Simulation summary

When CsMn2P6O18 [P-1] is calculated with r2SCAN+U, the V/N is 15 Å^3/atom.

We ran r2SCAN+rVV10 on Ag2NpSe3 [P31m] and found that its V/N is 26 Å^3/atom.